* ordered W0.5Mo0.5S2 (P-6m2), W_i^{0} center, 24 atoms per supercell, pure elements as reference: PBE+D3(BJ) defect formation energy 2.54 eV
* beta-MoB2 (R-3m), neutral O interstitial, 24-atom cell, B-rich: GGA-PBE (remark: doubtful: it includes the strain energy of another functional's geometry) defect formation energy 2.32 eV
* ordered Cd0.5Zn0.5Se (R3m), Cd_Zn^{0} center, +2% biaxial strain in the (0001) plane (cubic {111}), 28-atom supercell, referenced to the pure elements: r2SCAN meta-GGA (remark: doubtful: it includes the strain energy of another functional's geometry) defect formation energy 0.04 eV
* IrO2 (P42/mnm), O_i^{0} center, O-rich limit, 24-atom supercell: r2SCAN meta-GGA defect formation energy 3.56 eV